DFT results

* ordered In₀.₅Al₀.₅F₃ (No. 163): DFT (r2SCAN) formation energy per atom -3.3 eV per atom
* La2MgN (R3m): r2SCAN+rVV10 formation energy per atom -0.8 eV per atom
* Cu₂GeTe₂Se (No. 36): r2SCAN+rVV10 formation energy per atom -0.1 eV per atom
* YScCr₂B₈ (yttrium scandium chromium boride) (No. 10): DFT (r2SCAN) formation energy per atom -0.7 eV per atom
* Sc₅CS₅ (No. 12): DFT (r2SCAN) formation energy per atom -2.0 eV per atom
* Mg-Pd-Cu compound MgPd₂Cu₂ (No. 12): DFT (r2SCAN) formation energy per atom -0.3 eV per atom
* Mg6ZnIn3 (P21/m): DFT (r2SCAN) formation energy per atom -0.1 eV per atom
* PuCuAsF (No. 129): DFT (r2SCAN) formation energy per atom -1.9 eV per atom
* Hf3Zn (Pm-3m): DFT (r2SCAN) formation energy per atom -0.1 eV per atom
* Ca-Ag-Al compound Ca₂Ag₇Al₁₂ (No. 174): DFT (r2SCAN) formation energy per atom -0.1 eV per atom
* Cu₆PS₅Br (No. 161): DFT (r2SCAN) formation energy per atom -0.3 eV per atom
* La-Sc-Au-In compound LaScAu₄In₂ (No. 166): DFT (r2SCAN) formation energy per atom -0.7 eV per atom
* Th3PN3 (R-3): DFT (r2SCAN) formation energy per atom -1.8 eV per atom
* Ca-Ir-Ga compound CaIr₃Ga₄ (No. 123): DFT (r2SCAN) formation energy per atom -0.5 eV per atom
* Ag₃Mn₃VS₈ (silver manganese vanadium sulfide) (No. 166): DFT (r2SCAN) formation energy per atom -0.7 eV per atom
* C12H13N5O2 (P-1): r2SCAN+rVV10 formation energy per atom -0.1 eV per atom